Computed values

[DFT (r2SCAN)] amorphous In-Zn oxide (In:Zn = 2:1), In atom (bonded to 5 O; 3.41 Å from the defect) at interstitial H (charge +1; as a hydroxyl; nearest metals Zn at 2.4 Å, In at 2.6 Å, In at 2.8 Å, In at 2.8 Å and In at 3.4 Å) (remark: not checked against measurements; a learned potential made the glass; includes a lasting rearrangement of the glass; without the cell's charged background, about 0.2 eV higher per unit of positive charge; with the core hole its sign may differ): In 1s binding energy shift in the initial-state approximation, relative to the In mean in the pristine film = -0.39 eV, In 1s BE shift (initial state only, same atom, defective minus pristine) = -0.12 eV
[DFT (r2SCAN)] non-crystalline Ga-Zn oxide of metal composition Ga:Zn = 1:1, Ga atom (bonded to 4 O; 3.55 Å from the defect) at an O vacancy (charge +2; the missing O was bonded to 2 Ga and 1 Zn; nearest metals Zn at 2.0 Å, Ga at 2.2 Å, Ga at 2.9 Å, Zn at 3.3 Å and Ga at 3.5 Å) (remark: such values missed their lab check; a learned potential made the glass): ⁷¹Ga NMR quadrupolar coupling parameter C_Q = -17.6 MHz, quadrupolar asymmetry parameter ηQ = 0.67
[DFT (r2SCAN)] amorphous InGaZnO_x (In/Ga/Zn molar ratio 1/2/1), Ga atom (neighbours O at 1.82, 1.87, 1.99, 2.01 and 2.03 Å; nearest metal In at 3.12 Å; 2.8 Å from the defect) at interstitial H (charge +1; as a hydroxyl; nearest metals Zn at 2.3 Å, In at 2.4 Å, Ga at 2.6 Å, In at 2.6 Å and Ga at 2.8 Å) (remark: not checked against measurements; a learned potential made the glass; without the cell's charged background, about 0.2 eV higher per unit of positive charge; with the core hole its sign may differ): Ga 1s binding energy shift in the initial-state approximation, relative to the Ga mean in the pristine film = 0.07 eV, Ga 1s BE shift (initial state only, same atom, defective minus pristine) = 0.42 eV
[DFT (r2SCAN)] CdS(111) surface (space group F-43m), complementary Cd and S terminations from cleaving a 2.54 Å interplanar gap, 20.4 Å slab, geometry optimized with 1×1 periodicity (remark: may depend on the slab's thickness): electron work function (on the side cut with Cd outermost) = 2.8 eV, electron work function (on the side cut with S outermost) = 7.2 eV
[DFT (r2SCAN)] hcp Ru (20-21)[1-210] symmetric tilt grain boundary containing Pd, solute at the Ru site with the most free volume, 1 atom per 0.72 nm² (remark: this method missed its lab check): segregation energy from substitutional solution in bulk ruthenium (negative when the solute is bound) = -0.58 eV
[r2SCAN+rVV10] amorphous LaAlO3, reaction Al-O + H2 → Al-H + H-O of one molecule with one Al-O bond, at one 1.81 Å bond picked as typical, with the attacked Al bonded to 5 O, and the leaving O to 2 Al and 1 La at angles of 114° and 125° to the bond (remark: barely checked against measurements; a learned potential made the glass; other bonds change too; probably about 0.2 eV too low, to judge by coupled cluster on molecules; the search is unsure in glasses with a metal; the attacked bond doesn't fully break): ETS (vs. free gas + empty glass) = 2.46 eV
[LAK with a full core hole on r2SCAN geometries] amorphous Ga-Zn oxide (Ga:Zn = 1:5), O atom (neighbours Ga at 1.90 Å (which has 4 O), Ga at 2.02 Å (5 O), Zn at 2.06 Å (4 O), Zn at 2.12 Å (4 O); 3.36 Å from the defect) at an O vacancy (charge +2; the missing O was bonded to 1 Ga and 2 Zn; nearest metals Zn at 1.8 Å, Zn at 1.8 Å, Ga at 2.9 Å, Zn at 3.1 Å and Zn at 3.5 Å) (remark: such values missed their lab check; a learned potential made the glass): O K-edge XAS onset shift vs. the same atom in the defect-free structure = -0.11 eV, ΔE_centroid (O K-edge XAS, relative to the same atom without the defect) = -0.15 eV
[rev-vdW-DF2] C2H5 adsorbates on η2-CuAl(001) with Al/Cu termination, b < c < a axis convention, cell cross-section 1.23 nm^2: WF at 6.5 per nm² = 4.49 eV, mean Bader partial charge summed over each adsorbate, at 6.5 adsorbates per square nanometer = -0.68 e, WF at 8.1 per nm² = 4.50 eV, mean Bader partial charge summed over each adsorbate, at 8.1 adsorbates per square nanometer = -0.66 e
[DFT-PBEsol] W (space group Im-3m), surface step with line direction [-111] on the (211) plane, obtained from the unreconstructed stepped (734) surface with single-layer steps and 15.6 Å terraces (remark: the same calculation in r2SCAN+rVV10 missed its lab check; not converged with the slab's thickness or the k-mesh): step energy per repeat unit along the edge = 187 meV, step line energy = 68.4 meV/Å
[r2SCAN+rVV10] Mn_3 cluster on H-terminated 4H-SiC(0001) (one H per top-layer Si atom), lowest-energy structure found, surface reactions included (remark: this method missed its lab check; it reacts with the surface, and a lower structure may well be missing): energy released per atom when isolated adatoms aggregate into the cluster (positive if exothermic) = 0.82 eV, binding energy per atom relative to free atoms (positive = bound) = 1.72 eV
[r2SCAN+rVV10 on rescaled rev-vdW-DF2 geometries] interstitial nitrogen just below the Co/Si-terminated (100) surface of CoSi, 1.3 N/nm², most stable site at a depth of 2.15–4.3 Å (remark: the same calculation in rev-vdW-DF2 missed its lab check on pure metals; the slab may have a lower magnetic state; the clean slab may be magnetic): ΔE_abs for NH3(g) → N(abs) + 3/2 H2(g) (negative if exothermic) = 3.39 eV
[rev-vdW-DF2] bare Al(111), ordered monolayer of the phosphonic acid C4H11O3P (R-PO(OH)2 → RPO3* + H2, R = butyl), 4.84 molecules per nm², 1 per cell (remark: this kind of calculation missed its lab check; such changes were mostly too negative; a thicker slab binds a little more weakly; the molecules pull a cation off the surface, and may etch it): Φ_coated − Φ_uncoated = -1.83 eV